Formula; Space group; Case; measured; Functional; Result
AgAu₂I₃; Cmc2₁; -; -; r2SCAN+rVV10; bulk elastic modulus 12 GPa
Tl₃BiS₃; R3m; -; -; r2SCAN+rVV10; bulk elastic modulus 25 GPa
Cu₂GeO₄; C2/m; -; -; DFT (r2SCAN); mean atomic volume 11 A^3/atom
IrPSe; P2₁3; -; -; DD-r2SCANH with spin-orbit coupling; DD-r²SCANH direct–fundamental gap difference Eg,dir − Eg 0.71 eV
VF3; R-3c; bands: r2scan, kelvin: 600; -; r2SCAN+DMFT on the frontier bands at 600 K, paramagnetic; "PM-phase bandgap Eg with the frontier bands treated in DMFT 4.2 eV; persistent local magnetic moment along one axis in the paramagnetic state (frontier-band DMFT) 2 μB; instantaneous local magnetic moment along one axis from DMFT on the frontier bands 2 μB"
RaLuCuSe₃; Cmcm; -; -; DFT (r2SCAN); enthalpy of formation -1.8 eV/atom
NaMoSbO₆; P3; -; -; the learned potential PET-MAD, at its own relaxed structure and not DFT's; "average atomic volume at the MLIP-relaxed geometry 13.31 A^3/atom; formation energy from geometry optimization with a machine learning interatomic potential alone -1.800 eV/atom; MLIP hull distance at the MLIP-optimized geometry 104 meV/atom"
UON; P4₂/mmc; -; -; DFT (r2SCAN); "lowest zone-center optical phonon frequency -144 1/cm; highest zone-centre vibrational wavenumber excluding the longitudinal-optical (LO) shift 525 1/cm"
Mn₂O₃(OH); P2₁; -; -; hybrid DFT (HSE06); bandgap calculated with the HSE06 hybrid functional 0.00 eV
Cu₂GeN₂; I-42d; -; -; HSEsol; "calculated minimum direct band gap 1.39 eV; ρ 7.35 g cm⁻³; E_hull (compound itself excluded from the hull) 208 meV/atom"
Fe2VAl; I4/mmm; -; -; DFT (r2SCAN); magnetic moment 0.0 Bohr magnetons per atom
cubic perovskite SrSiO₃; -; non-spin-polarized; SrSiO3 (C2/c): formation enthalpy -1633.9 kJ/mol (298 K); DFT (PBE); enthalpy of formation -2.7 eV/atom
ThRhAs; F-43m; -; -; hybrid DFT (HSE06); calculated Eg 1.2 eV
Li₅GaPb; R3m; -; -; DFT (r2SCAN); "rigidity modulus 23.3 GPa; E-modulus 55 GPa"
rock-salt SrS; -; -; -; r2SCAN+rVV10; magnetic moment 0.0 Bohr magnetons per atom
SrGeOTeSe; P2₁2₁2₁; -; -; HSE06+D3; enthalpy of formation -1.5 eV/atom
ZnMo₃Se₄; P1; -; -; DFT (r2SCAN); mean atomic volume 20 A^3/atom
Mg₄Ir₄GaP; C2; -; -; DFT (r2SCAN); "rigidity modulus 46 GPa; E-modulus 122 GPa"
MgBeF4; P6222; -; -; DFT (r2SCAN); "ρ 2.59 g cm⁻³; E_hull (compound itself excluded from the hull) 105 meV/atom; cohesive energy Ec 5.07 eV/atom"
TaPtGa; F-43m; -; -; DFT (r2SCAN); mean atomic volume 18 A^3/atom
Zr8FeIr3; C222; -; -; DFT (r2SCAN); "ρ 9.38 g cm⁻³; E_hull (compound itself excluded from the hull) 52 meV/atom; cohesive energy Ec 6.51 eV/atom; electronic density of states at the Fermi level N(EF) 0.79 per eV per atom"
Ta3C2P; P63/mmc; -; -; DFT (r2SCAN); mean atomic volume 13 A^3/atom
NaAlSn₂; I-42d; -; -; DFT (PBE); "ρ 4.21 g cm⁻³; E_hull (compound itself excluded from the hull) 11 meV/atom; cohesive energy Ec 2.82 eV/atom"
KMnO₂; Pmma; -; -; r2SCAN+U+rVV10; enthalpy of formation -2.0 eV/atom
SrLaNi₁₀; P6/mmm; -; -; DFT (r2SCAN); enthalpy of formation -0.1 eV/atom
BaGaSiH; P3m1; -; -; hybrid DFT (HSE06); calculated Eg 1.0 eV
Eu₂PH₂; P-3m1; -; -; DFT (r2SCAN); magnetic moment 0.0 Bohr magnetons per atom
CrAsTe₃; P3m1; -; -; r2SCAN+rVV10; "largest local moment 3.19 μB; saturation magnetic polarisation Js 0.00 T; min(E_non-FM) − EFM -1 meV per magnetic atom"
MgGa2GeN4; I-42m; -; -; hybrid DFT (HSE06); "B (HSE06) 184 GPa; shear modulus (HSE06) 102 GPa; E (HSE06) 258 GPa"
Ca₃SnS₄; Pmn2₁; -; -; hybrid DFT (HSE06); calculated minimum direct band gap 0.54 eV
HgPtCl6; R3; -; -; r2SCAN+rVV10; enthalpy of formation -0.8 eV/atom
2H-LiNbS₂; -; -; -; DFT (r2SCAN); enthalpy of formation -1.5 eV/atom